At the r2SCAN meta-GGA level, the zirconium chromium silicide ZrCr₆Si₆ (P6/mmm, #191) shows a formation energy per atom of -0.27 eV/atom.